1. CsO3Cl (R3m): PBEsol incompressibility 15 GPa
2. Be3CdS3Se (P3m1): PBEsol mean atomic volume 17.2 Å³ per atom